Computed values

formula & symmetry & system & method & remark & result \\
\hline
the gas-phase dissociation GeMe2F2⁺ → GeMe2F + F⁺ & - & - & ωB97M-V//ωB97X-D3(BJ) & not checked against measurements & energy of dissociation at 0 K 12.60 eV \\
CH3I* dissociation to CH3* + I* on the IrAl(110) surface exposing both Al and Ir & - & - & rev-vdW-DF2 & this method missed its lab check & reaction barrier measured from the adsorbed reactant 0.84 eV; transition-state energy relative to the gas-phase reactant -0.08 eV \\
gas-phase dissociative ionization e⁻ + MoO(acac)2 → MoO(acac)⁺ + acac + 2 e⁻ & - & acac: acetylacetonato & PBE0-D3(BJ)//ωB97X-D3(BJ) & not checked against measurements & thermochemical threshold Eth(0 K) 10.60 eV \\
tetragonal (P42/nmc) Hf0.5Zr0.5O2 with La on 6.25% of the cation sites and P on 6.25% of the cation sites & - & stress-free, one quasi-random Hf14Zr14La2P2O64 cell & r2SCAN meta-GGA & not checked against measurements; the tetragonal cell is distorted, and is tetragonal only on average; the cell is held, and may deform if free & average ion-clamped dielectric constant ε∞ 4.72 \\
gas-phase complex formed between MoOF4 and cyclic NHSiH2NHSiH2 before they react to yield MoO(NHSiH2NHSiH2F)F3 & - & singlet; second reactant: a molecular model of a silazane ring of two Si; surface modeled: silicon nitride & PW6B95-D3(BJ)//ωB97X-D3(BJ) & not checked against measurements; a structure keeps a stray imaginary mode & relative enthalpy ΔH at 298 K (isolated reactants taken as zero) -77.7 kJ/mol \\
the gas-phase dissociative electron attachment e⁻ + MnOF → MnF + O⁻ & - & - & B2GP-PLYP-D3(BJ)//ωB97X-D3(BJ) & not checked against measurements & thermochemical threshold Eth(0 K) 2.41 eV \\
gas-phase DEA reaction SeO2F2 + e⁻ → SeOF2 + O⁻ & - & - & r2SCAN-D4//ωB97X-D3(BJ) & not checked against measurements & thermochemical threshold Eth(0 K) 0.76 eV \\
layered hexagonal AlN alloyed with Zn and Zr (8.33% and 8.33% of the cation sublattice, respectively), flat layers imposed & - & σ = 0, single SQS configuration, Al40Zn4Zr4N48 & r2SCAN+rVV10 & - & Q_Bader(Al), mean 2.52 e; Q_Bader(Zn), mean 1.15 e; Q_Bader(Zr), mean 2.32 e; Q_Bader(N), mean -2.39 e \\
gas-phase formation of MoO2BrCl and HBr from MoO2Br2 and HCl by protonolysis & - & - & ωB97X-D3(BJ) & - & entropy of reaction at 298 K and 1 bar 7.5 J/(mol K); zero-point energy difference (products minus reactants) -0.7 kJ/mol \\
Ag & No. 225 & Ni substituting for Ag at the unstable stacking fault for 1/6[11-2] slip on (111) & RPBE on r2SCAN geometries & not checked against measurements & ΔE_seg (site adjacent to the fault plane, nearest position, negative = segregation favored) 0.025 eV; ΔE_seg (most favorable site near the fault, negative = segregation favored) -0.001 eV \\
self-trapped-hole peroxide state (q = +2) in a-In-Ga-Zn-O with In:Ga:Zn = 2:1:2 & - & charge +2, as a peroxide ion, with O bonded to Zn at 1.95 Å, Zn at 1.98 Å, In at 2.42 Å, and O bonded to In at 2.19 Å, In at 2.21 Å, Zn at 2.50 Å & r2SCAN meta-GGA & a learned potential made the glass; the holes would rather be in the valence band & r(O–O) 1.520 Å; ω_max of the defect (harmonic, host fixed) 834 cm-1; average partial charge of that oxygen from Bader analysis -0.72 e \\
monoclinic HfO2 & - & La substituting for Hf (La_{Hf}), charge 0, spin 1/2, about C1 symmetry, nucleus: Hf with 7 O at 2.02 to 2.29 Å, 3.89 Å from the atom with the most spin & r2SCAN on HSE06 geometries & the isotropic part lacks core polarization & isotropic component of the ¹⁷⁷Hf hyperfine tensor 1.05 MHz; axial hyperfine constant b of hafnium-177 with A∥ = a + 2b 3.18 MHz \\
interstitial F in a W(001)/orthorhombic Hf0.5Zr0.5O2/W(001) stack & - & 1.9 Å from the outermost atomic plane of the electrode at interface 1, 7.5×10¹³ cm⁻² & LAK & one site in one model & Bader charge transfer from defect to electrode, in electrons gained by the electrode -0.57; net Bader charge of the F atom -0.84 e \\
a-SiCN:H with 39 at.% H (modeled as Si36N22C28H54) & - & reaction Si-C + H2S → Si-SH + H-C of one molecule with one Si-C bond, lowest among the bonds of this kind examined & PBE0-D3(BJ) on r2SCAN+rVV10 geometries & barely checked against measurements; the glass is a bond-switching model; probably about 0.2 eV too low, to judge by coupled cluster on molecules; a higher saddle may lie on the way & energy of the activated complex relative to the free gas and the bare glass 0.60 eV \\
Si & - & substitutional Ta dopant (Ta_{Si}), total magnetic moment 1 μB for q = 0 and 2 μB for q = -1 & HSE06 hybrid DFT & - & generalised configuration coordinate offset ΔQ between the 0 and -1 charge states 0.63 amu^½ Å; maximum ionic displacement between the 0 and -1 charge states 0.03 Å \\
clean (100)-oriented TiN surface & - & reaction ZrCl4 → ZrCl3* + Cl* at a full inhibitor layer of butanethiol (bound by BuSH → C4H9S* + ½ H2; 5.6 per nm²), 1.78 nm² periodic slab model & r2SCAN+rVV10 & other bonds change too; the inhibitors move aside, over an unknown barrier; the reference layer relaxed to a lower form & reacting Zr···Cl separation at the transition state 3.08 Å; reacting Zr···Ti separation at the transition state 4.12 Å; reacting Cl···Ti separation at the transition state 2.42 Å \\
GaN & - & complex formed by In substituting for Ga and a H interstitial defect (In_{Ga}–H_{i}), charge -1, Cs symmetry, local vibrational mode: the highest of 3, mainly a stretch of In-H & HSE06 at r2SCAN's lattice & - & harmonic vibrational frequency (72-site supercell, single k-point) 1524 cm-1 \\
zinc-blende ZnS(110), with one H2S for each top Zn, a third of them split into SH and H & - & band of the scissor of SH2 bonded to Zn (4 modes per cell), 1.2 nm² cell & DFT (PBEsol) & not checked against measurements & IR band intensity per simulation cell (electric field along the surface normal) 4.7 km/mol \\
amorphous Ga-Zn oxide (Ga:Zn = 5:1) & - & O atom (bonded to 2 Ga and 1 Zn; 3.93 Å from the defect) at an O vacancy (charge 0; the missing O was bonded to 3 Ga; nearest metals Ga at 1.6 Å, Ga at 1.6 Å, Ga at 2.3 Å, Ga at 3.3 Å and Ga at 3.7 Å) & r2SCAN meta-GGA & not checked against measurements; a learned potential made the glass; with the core hole its sign may differ & ΔEB(O 1s, initial state) with respect to the pristine-film O average 0.21 eV; initial-state O 1s core-level shift (CLS) from the same atom's binding energy in the pristine structure 0.02 eV \\
Rh & Fm-3m & Sb on Rh's site & PBEsol + defect scattering theory & - & residual resistivity per atomic percent in the dilute limit 3.53 μΩ cm per at.% \\
thermal ALD of Ir on Ir(111) using IrH(CO)4 and CH3CH(CH3)OH & - & doses: 10 Pa for 2 s then 100 Pa for 10 s, with 5 s purges & a mean-field microkinetic model on r2SCAN+rVV10//rev-vdW-DF2 (worse than guessing on published processes) & this model missed its lab check; the model has no sink for the precursor's carbon, so any that stays limits growth; unlimited, CVD-like growth from an endless supply of gas, with solid C favoured & net growth per cycle (GPC) of Ir at 200 °C 310 atoms/nm²; net growth per cycle (GPC) of Ir at 300 °C 33000 atoms/nm²; net growth per cycle (GPC) of Ir at 400 °C 120000 atoms/nm² \\
α-Al2O3(0001) following HBr adsorption on the bare surface to θ = 10.2 nm⁻² & - & in-plane supercell area: 1.37 nm2 & r2SCAN+rVV10 & a rebuilt layer, which a real surface needn't reach; from a provisional projection & average ICOHP of the H-O bonds for added H coordinated to 1 O -8.42 eV; mean H-O bond order (ICOBI) for added H bonded to 1 O 0.68 \\
reaction Al(N(CH3)2)2(EtCp)* → Al(N(CH3)2)(EtCp)* + N(CH3)2* on Al-terminated RuAl(100) & - & - & harmonic transition-state theory on r2SCAN+rVV10//rev-vdW-DF2 & the same calculation in rev-vdW-DF2 missed its lab check on barriers & decadic logarithm of the forward rate coefficient in s⁻¹ at 200 °C 3.2; decadic logarithm of the forward rate coefficient in s⁻¹ at 300 °C 5.0; decadic logarithm of the forward rate coefficient in s⁻¹ at 400 °C 6.3; 300 °C reverse rate constant per site at unit coverages, log10(k/s⁻¹) 9.2; log10 of the reactive sticking coefficient at 300 °C 0.0 \\
bare (110) face of tungsten & - & reaction [C2H6N]* + HfCpCl3 → Cl* + [C2H6N]Hf(C5H5)Cl2 (HfCpCl3 = trichloro(cyclopentadienyl)hafnium) at a full inhibitor layer of bis(dimethylamino)dimethylsilane (bound by SiMe2(NMe2)2 → SiC4H12N* + C2H6N*; 1.3 per nm²), 1.48 nm² periodic slab model & rev-vdW-DF2//r2SCAN+rVV10 & not checked against measurements; a higher saddle may lie on the way; from a constrained structure, not a true saddle; the top may be a constrained point on the way into the layer & ETS − E(separated reactants) 1.50 eV \\
Os2Al3 & No. 139 & Os-site vacancy (V_{Os}) & PBEsol + dilute-defect thermodynamics & the same calculation in r2SCAN missed its lab check on diffusion in compounds; uses lower magnetic states in which it wasn't relaxed & E_f^eff (300 °C, stoichiometric) 1.85 eV; effective formation energy at 300 °C with 0.2 at.% excess Al 1.03 eV; effective formation energy at 300 °C with 0.2 at.% excess Os 2.66 eV \\
amorphous SiO2 with 4.1 × 10¹⁴ Si-CH3 groups/cm² & - & etch step (*O)3Si(CH3) + HF(g) + HF(g) → (*O)3SiF + CH4(g) + HF(g) (HF replacing CH3, with a second HF as the proton's relay), Si site with initial Si-O bond lengths of 1.61, 1.64 and 1.66 Å and Si-C of 1.84 Å, cleavage of the 1.84 Å bond, 1.45 nm² surface cell & HSE06-D3(BJ)//r2SCAN+rVV10 & one patch of a glass that a learned potential made; one site of one small amorphous model & theoretical Eg of the thin slab before reaction, surface states included 6.96 eV; E_HOMO (slab, before reaction, vs. vacuum) -7.94 eV; lowest unoccupied level of the slab relative to the vacuum level before reaction -0.98 eV; theoretical gap between the highest occupied and lowest unoccupied levels of the thin slab at the TS, including surface states 6.89 eV \\
wurtzite AlN with Zn on 8.33% of the cation sites and Zr on 8.33% of the cation sites & - & (0001) film at -1% biaxial strain, one quasi-random Al40Zn4Zr4N48 cell & r2SCAN+rVV10 & this method missed its lab check & kt^2 6.5 % \\
(111) ISF in fcc Ag0.917In0.083 solid solution with random site occupancy & - & unsegregated & RPBE on r2SCAN geometries & the same calculation in r2SCAN missed its lab check & planar fault energy 3.8 mJ/m² \\
In-Ga-Zn oxide (amorphous, 4:1:1 metal atomic ratio) & - & O atom (bonded to 2 In and 1 Zn; 3.92 Å from the defect) at interstitial H (charge -1; as H on metal; nearest metals In at 1.9 Å, Zn at 2.0 Å, In at 2.0 Å, Ga at 3.2 Å and In at 3.5 Å) & LAK on r2SCAN geometries & such values missed their lab check; a learned potential made the glass; usually not the lowest form at this charge & ¹⁷O quadrupolar coupling constant C_Q 4.65 MHz \\
amorphous InGaZnO4 quenched at 270 K/ps & - & In atom (with a share of the trapped electrons; neighbours O at 2.04, 2.05, 2.23, 2.35 and 2.49 Å; nearest metal Ga at 3.00 Å; 2.1 Å from the defect) at an O vacancy (charge 0; the missing O was bonded to 2 In and 2 Zn; nearest metals Zn at 1.7 Å, In at 1.9 Å, In at 2.1 Å, Zn at 2.6 Å and Zn at 3.2 Å) & HSE06 on r2SCAN geometries & such values missed their lab check, which had only other elements; a learned potential made the glass & ¹¹⁵In NMR quadrupolar coupling parameter C_Q -360 MHz; EFG asymmetry parameter η 0.48 \\
gas-phase dissociative electron attachment e⁻ + Ge(OH)(Me-amd) → Ge(Me-amd)⁻ (rearranged) + OH & - & Me-amd: N,N'-dimethylacetamidinato & B2GP-PLYP-D3(BJ)//ωB97X-D3(BJ) & not checked against measurements & thermochemical threshold Eth(0 K) 4.17 eV \\
diamond (C) & - & substitutional Ni dopant (Ni_{C}), total magnetic moment 1 μB for q = +1 and 2 μB for q = 0 & HISS & the spin is unsure; such barriers missed their lab check, and real ones can be far lower & Marcus barrier for hole capture in charge state 0 1.88 eV \\